Calculated properties

Calculations on a (010) slab of monoclinic SrLaCuSe3 (P21/m, #11) (thickness t = 4.1 Å) with DFT-HSE06 yield an electron affinity of 2.76 eV.

Calculations on a (11-20) slab of trigonal Hg3S2Se (P3m1, #156) (thickness t = 4.2 Å) with HSEsol+SOC yield an electron affinity of 4.06 eV.

Calculations on a freestanding sheet of monoclinic ordered Sn0.5Ge0.5S0.5Se1.5 (P21/m, #11) (2 monolayers) with r2SCAN+D3(BJ)-ATM yield an electron affinity of 5.62 eV.

With DFT-r2SCAN, we obtain for the (11-20) surface of AgCuF6 (R-3) (5.2 Å film) an electron affinity of 8.72 eV.

Calculations on a (110) film of SrCaMgP2 (about 8 Å thick (on the ordered crystal's own axes), with Ba for the outermost Ca) with DFT-PBEsol yield an electron affinity of 1.68 eV.

Calculations on a (110) slab of elpasolite K2NaCrF6 (thickness t = 8.8 Å) with DFT-r2SCAN yield an electron affinity of 2.44 eV.

With DFT-PBEsol, we obtain for a (11-20) slab of trigonal InAl2P2Sb (P3m1, #156) (thickness t = 8.1 Å) an electron affinity of 4.22 eV.

Calculations on the (110) surface of RbHgF2Br (P21/m) (7.8 Å film) with DFT-r2SCAN yield an electron affinity of 3.95 eV.

With DFT-PBEsol, we obtain for a (100) slab of tetragonal Cs2PtF4Cl2 (I4/mmm, #139) (thickness t = 7.0 Å) an electron affinity of 4.53 eV.

Calculations on a (001) slab of monoclinic SrSeO3 (P21/m, #11) (thickness t = 6.2 Å) with PBEsol+D3(BJ) yield an electron affinity of 1.14 eV.

With HSEsol, we obtain for a (110) slab of tetragonal ordered Ba0.25Ca0.75Se (P4/mmm, #123) (thickness t = 15.3 Å) an electron affinity of 2.11 eV.

With TM, we obtain for a (100) slab of tetragonal MgTl2SiTe4 (I-42m, #121) (thickness t = 8.3 Å) an electron affinity of 4.44 eV.